At the r2SCAN level, Lu2MgPd2 (space group P4/mbm) shows a ΔE_f of -0.78 eV/atom.

According to r2SCAN, a (10-11)-oriented surface of C14 ZrOs2 has an E_surf of 2.74 J m⁻².

According to r2SCAN, a (1 0 1)-oriented surface of LuSc2WRu4 (space group P4/mmm) has an E_surf of 2.51 J m⁻².

At the r2SCAN level, Sc3Hf6Co8 (space group I4/mmm) shows a magnetization M of 0.37 μB per atom.

According to HSE06, MgZn2Be3S6 (space group Pc) has a calculated bandgap energy of 4.74 eV.

According to r2SCAN, Mg3Ni7B2 (space group R-3m) has a ΔE_f of -0.30 eV/atom.

At the r2SCAN level, Nb11MnSi24 (space group C222) shows a compression modulus of 175 GPa.

According to RPBE, a (0001)-oriented surface of CoZn3 (space group P63/mmc) (slab: large) has an adsorption energy of atomic hydrogen at the GGA-RPBE level of -0.14 eV, a RPBE E_ad(CH3) of 1.13 eV and a ΔE(*H) − ΔE(*CH3) (GGA-RPBE) of -1.27 eV.

According to HSE06, MnTiN2 (space group Pna21) has a ΔE_f of -1.15 eV/atom.

According to r2SCAN+rVV10, CsAlTaSi2N5 (space group P3m1) has a shear elastic modulus of 22 GPa and an E of 56 GPa.

According to r2SCAN, β-PbO2 has a contribution of {001} to the surface area of the equilibrium crystal shape (ECS) of 0.0 %.

At the HSE06 level, La2MgHfO6 (space group P21/c) shows a calculated bandgap energy of 6.19 eV.

According to r2SCAN, Hf3SnC2Sb (space group R3m) has an atomic volume of 18.8 Å3/atom.

According to r2SCAN+rVV10, MgRh3Be (space group Pm-3m) has a shear elastic modulus of 71 GPa and an E of 184 GPa.

At the DD-r2SCANH with spin-orbit coupling level, ZrTiSn2O6 (space group R3) shows a DD-r²SCANH direct–fundamental gap difference E_g,dir − E_g of 0.44 eV.

According to r2SCAN+rVV10, cubic perovskite CsCdF3 (space group Pm-3m) has a density of 5.70 g/cm^3, a formation energy ΔE_cp relative to the most competing phases of -18 meV atom⁻¹ and an E_coh per atom of 3.73 eV/atom. In experiments on it, the density is 5.639 g/cm³ (perovskite (cubic), 298 K, X-ray).

According to r2SCAN, Li3Cd2SbO6 (space group C2/m) has a compression modulus of 90 GPa.

At the r2SCAN+rVV10 level, NaCd30MoTe24Se8 (space group Cmm2) shows a magnetization M of 0.00 μB per atom.

According to RPBE, the (10-17) surface of Mg3NiSbTe2 (space group R3m) has an adsorption energy of atomic hydrogen at the GGA-RPBE level of -0.25 eV.

According to r2SCAN+D4, Ga6ThTe8 (space group P63/mmc) has an interlayer sliding barrier of 1.85 meV Å⁻² and an interlayer sliding barrier (at the harder gap if there are two) of 1.85 meV Å⁻².

At the r2SCAN level, V2O5·3H2O (space group P1) shows an atomic volume of 10.5 Å3/atom.

At the HSE06 level, a neutral O vacancy (V_O) in In2(TeO3)3 (space group P63/m) (O-rich conditions) shows a ΔE_f of 2.50 eV.

At the r2SCAN+rVV10 level, NaTa4Ni20Cu4Te4 (space group I4/mmm) shows a shear elastic modulus of 29 GPa and an E of 78 GPa.

According to r2SCAN+U, a (1 3 1)-oriented surface of Ti11RuO24 (space group C222) (on: cation) has a H2O adsorption energy at a metal or metalloid cation site of -1.41 eV, a NH3 adsorption energy at a metal or metalloid cation site of -1.96 eV and a cation-site adsorption energy of H2O relative to that of NH3 of 0.55 eV.

At the r2SCAN level, Ba3Bi2O8 (space group R-3m) shows a density of 6.59 g/cm^3, a formation energy ΔE_cp relative to the most competing phases of 99 meV atom⁻¹ and an E_coh per atom of 4.49 eV/atom.

At the r2SCAN level, Y7CuIr16O48 (space group P31m) shows a density of 8.50 g/cm^3, a formation energy ΔE_cp relative to the most competing phases of 88 meV atom⁻¹ and an E_coh per atom of 5.46 eV/atom.

At the LDA level, PbCu15Zn8GaSn7S32 (space group P1) (compare: mixture) shows a V_0 (LDA) of 19.06 Å3/atom and a formation energy in the local density approximation of -0.498 eV/atom.

At the r2SCAN level, a (10-10)-oriented surface of Zr2SnN (space group P63/mmc) (remark: on (10−10), O next to Zr, H to N) shows a H2O dissociated-state energy with the fragments next to each other (r2SCAN meta-GGA) of -0.63 eV.

According to r2SCAN, He at an interstitial site (He_i) in MgNb8C6As4 (space group P2/m) has a He–host binding energy for a single guest atom of -0.52 eV, a relaxation volume of one He interstitial of 4.5 Å^3 and a change in the cell's net magnetic moment due to a single helium interstitial of 0.00 Bohr magnetons.

According to r2SCAN+U, Al3VO6 (space group P-1) has an atomic volume of 8.9 Å3/atom.

According to r2SCAN, Cu3Sb (space group P-3) has a shear elastic modulus of 23 GPa and an E of 63 GPa.

According to the study of a defect (r2SCAN, against HSE06's band edges), H at an interstitial site (H_i) in SiB2CP2 (space group Cmc21) has a defect formation energy for a midgap Fermi level, minimized over the allowed atomic chemical potentials of 2.56 eV.